Task: estimate the MACE-MPA-0 (machine-learned potential) result for Al₃NP₂ (#21).
Answer: ΔEf -0.76 eV atom⁻¹

Q: What does PBE+U give for Eu₃Ge₂Si₃ (#190)?
A: The ΔEf is -0.42 eV atom⁻¹.

Q: What does DFT-PBEsol give for Ni₅AuZn₆ (#47)?
A: The ΔEf is -0.25 eV atom⁻¹.

Q: What does rSCAN give for PdAu₅Sn₂ (#25) (remark: doubtful: it includes the strain energy of another functional's geometry)?
A: The ΔEf is -0.10 eV atom⁻¹.

Q: What does PBE+U give for LiScVO₄ (#74)?
A: The ΔEf is -3.00 eV atom⁻¹.

Q: What does DFT-PBEsol give for Cu₃S₂Se (#156) (remark: doubtful: it includes the strain energy of another functional's geometry)?
A: The ΔEf is -0.16 eV atom⁻¹.

Task: estimate the DFT-PBEsol result for CsPbBr₃ (#38).
Answer: ΔEf -1.42 eV atom⁻¹

Q: What does DFT (LDA) give for InGaAsSb (#25)?
A: The ΔEf is -0.16 eV atom⁻¹.